DFT results

the gas-phase reaction Rh(Me-amd)(C2H4)2 + H2 → RhH(C2H4)2 + HMe-amd, Me-amd: N,N'-dimethylacetamidinato / transition-state theory on ωB97M(2)//PBE0-D3(BJ) (remark: not checked against measurements; the saddle lies below the separated products; oxidative addition wasn't searched) / log10(k_obs/s⁻¹) under pseudo-first-order conditions, 100 Pa co-reactant, 200 °C -5.5 / log10(k_obs/s⁻¹) under pseudo-first-order conditions, 100 Pa co-reactant, 300 °C -4.0 / log10(k_obs/s⁻¹) under pseudo-first-order conditions, 100 Pa co-reactant, 400 °C -3.0
gas-phase reaction Ti(NEtMe)4 + NH3 → Ti(NH2)(NEtMe)3 + HNEtMe / transition-state theory on ωB97M(2)//PBE0-D3(BJ) (remark: not checked against measurements; the barrier from the reactants' complex may be much higher) / log10(k_obs/s⁻¹) under pseudo-first-order conditions, 100 Pa co-reactant, 200 °C -4.8 / log10(k_obs/s⁻¹) under pseudo-first-order conditions, 100 Pa co-reactant, 300 °C -3.7 / log10(k_obs/s⁻¹) under pseudo-first-order conditions, 100 Pa co-reactant, 400 °C -2.9
gas-phase reaction Ti(OMe)4 + HF → TiF(OMe)3 + MeOH / transition-state theory on ωB97M(2)//PBE0-D3(BJ) (remark: not checked against measurements; the reactants first form a complex; the barrier from the reactants' complex may be much higher) / log10(k_obs/s⁻¹) under pseudo-first-order conditions, 100 Pa co-reactant, 200 °C 5.1 / log10(k_obs/s⁻¹) under pseudo-first-order conditions, 100 Pa co-reactant, 300 °C 4.7 / log10(k_obs/s⁻¹) under pseudo-first-order conditions, 100 Pa co-reactant, 400 °C 4.4
the gas-phase reaction ZrF4 + H2S → ZrF3(SH) + HF / transition-state theory on r2SCAN-D4//PBE0-D3(BJ) (remark: not checked against measurements; the saddle lies below the separated products; the barrier from the reactants' complex may be much higher) / log10(k_obs/s⁻¹) under pseudo-first-order conditions, 100 Pa co-reactant, 200 °C -2.4 / log10(k_obs/s⁻¹) under pseudo-first-order conditions, 100 Pa co-reactant, 300 °C -0.7 / log10(k_obs/s⁻¹) under pseudo-first-order conditions, 100 Pa co-reactant, 400 °C 0.0